PBEsol ΔSCF on HSE06 geometries predicts that an Al atom (bonded to 4 O at 1.75 to 1.91 Å and 1 F at 1.87 Å; bonded to the added F; 2.2 Å into the amorphous Al2O3 from the interface) at an O vacancy with added F (charge +1; 1.8 Å into the amorphous Al2O3 from the interface) in a stack of amorphous Al2O3 on amorphous In3GaZn2O8 (remark: atoms' shifts narrowly missed their lab check; one small model of the interface; includes a wider rearrangement of the stack; the frozen core made Al's shifts 12% off in test molecules) has a defect-induced shift in the Al 2p binding energy of the same atom of 0.73 eV, an initial-state contribution to the Al 2p core-level shift relative to the same atom without the defect of 0.68 eV and an Al 2p ΔBE, final-state part (with defect minus without, same atom) of 0.05 eV.